Computed values

Compound	Space group	Method	Volume [Å³/atom]
Li1 N1 O1 Zr1	Cmcm, No. 63	r2SCAN+rVV10	11.3